{"compound": "W5Ru3", "space_group": "Cmmm", "method": "PBEsol", "ΘD (elastic) [K]": 368.6}
{"compound": "MgAs4", "space_group": "P21/c", "method": "PET-MAD-S 1.6+D3(BJ) (machine-learned potential)", "ΘD (elastic) [K]": 295.3}
{"compound": "Zr2BTe", "space_group": "R-3m", "method": "PBEsol", "ΘD (elastic) [K]": 417.9}
{"compound": "In3GaN3Sb", "space_group": "Pm", "method": "PBEsol", "ΘD (elastic) [K]": 268.9}